## Na3B5O9·H2O in Pca21
hybrid DFT (HSE06) results
calculated least direct gap: 6.55 eV
calculated band gap with spin-orbit coupling: 6.55 eV

## BaMnPF in P4/nmm
hybrid DFT (HSE06) results
calculated band gap: 1.92 eV

## Na2Cr2SiSe6 in C2/m, monoclinic
DFT (r2SCAN) results
distance to the next valence band of its spin: 0.00 eV

## Ba2PdCuBi2 in P-6m2, hexagonal
r2SCAN+rVV10 results
absorption of a small sphere in water (400 to 700 nm): 19 μm²/μm³
absorption of a small sphere in water (700 to 1350 nm): 7.3 μm²/μm³

## NH4TiOF3 in Pma2, orthorhombic
r2SCAN+rVV10 results
field gradient Vzz (N): -0.86 ×10²¹ V/m²
field gradient's asymmetry (N): 0.32
quadrupole coupling size (N): 0.425 MHz
highest NQR line (N): 0.353 MHz
field gradient Vzz (Ti): -9.07 ×10²¹ V/m²
field gradient's asymmetry (Ti): 0.94

## Sc4Ru2PdSn in R-3m, rhombohedral
DFT (r2SCAN) results
resistivity times mean free path along worst axis: 16.8 ×10⁻¹⁶ Ω m²

## LiIn2PaSe4 in P2/m
r2SCAN+rVV10 results
hole mass (at 2° from the normal to the ab plane): 0.32 m_e
hole mass (along b): 1.8 m_e
hole mass (at 2° from a): 3.1 m_e

## Bi6TeO12 in R-3, rhombohedral
DFT (r2SCAN) results
electron density of states mass: 4.0 m_e
effective density of conduction states at 300 K: 2e+20 per cm³
distance to the next conduction band: 0.73 eV
hole mass: 1.8 m_e
hole density of states mass: 5.0 m_e
effective density of valence states at 300 K: 2.8e+20 per cm³

## SrYMg4 in F-43m, cubic
DFT (r2SCAN) results
absorption of a small sphere in water (400 to 700 nm): 27 μm²/μm³
absorption of a small sphere in water (700 to 1350 nm): 3.7 μm²/μm³

## BiMnSe2Br in Pnma, orthorhombic
r2SCAN+rVV10 results
mean Bader charge (Bi): 1.16 e
mean Bader charge (Mn): 1.23 e
mean Bader charge (Se): -0.85 e
mean Bader charge (Br): -0.69 e

## Zr2CuIn in P4/mmm, tetragonal
DFT (r2SCAN) results
states at the Fermi level: 0.58 per eV per atom

## Pb2CoTeO6 in R-3, rhombohedral
r2SCAN+U shifted to the HSE06 gap results
refractive index at 589 nm (across c): 2.36
refractive index at 589 nm (along c): 2.35

## Sc6Cu2Ga in Immm, orthorhombic
DFT (r2SCAN) results
nearest neighbours (Cu–Cu): 2.37 Å
nearest neighbours (Sc–Cu): 2.59 Å
nearest neighbours (Sc–Ga): 2.83 Å

## C8H16N6NiO4 in P2_1/c, monoclinic
r2SCAN+rVV10 results
calculated least direct gap: 2.35 eV

## TbGa3 in P63/mmc
DFT (r2SCAN) results
nearest neighbours (Ga–Ga): 2.73 Å
nearest neighbours (Tb–Ga): 3.04 Å

## Y3GeC in Pnma
DFT (r2SCAN) results
nearest neighbours (Y–C): 2.49 Å
nearest neighbours (Y–Ge): 2.91 Å